Simulation summary

## reaction AlH(CH3)2* → AlH(CH3)* + CH3* on Al-terminated θ-CuAl2(001) precovered with 1.1 iPr-amd per nm², 1.83 nm² cell, iPr-amd: N,N'-diisopropylacetamidinate
harmonic transition-state theory on RPBE//rev-vdW-DF2 results
log10(k$_f$/s⁻¹) at 200 °C: 9.0
log10(k$_f$/s⁻¹) at 300 °C: 9.4
log10(k$_f$/s⁻¹) at 400 °C: 9.7
300 °C reverse rate constant per site at unit coverages, log10(k/s⁻¹): 5.9
log10 of the reactive sticking coefficient at 300 °C, neglecting site blocking by the layer: -3.8

## the reaction Co(EtCp)2* + H* → Co(EtCp)* + EtCpH* on Co/Si-terminated CoSi2(110), EtCpH: 1-ethylcyclopentadiene
harmonic transition-state theory on RPBE//rev-vdW-DF2 results
remark: DFT didn't follow the whole path
log10 of the forward rate coefficient in s⁻¹ per surface site at 200 °C, for unit coverages of the reactants: -8.1
log10 of the forward rate coefficient in s⁻¹ per surface site at 300 °C, for unit coverages of the reactants: -4.4
log10 of the forward rate coefficient in s⁻¹ per surface site at 400 °C, for unit coverages of the reactants: -1.9
300 °C reverse rate constant per site at unit coverages, log10(k/s⁻¹): -9.6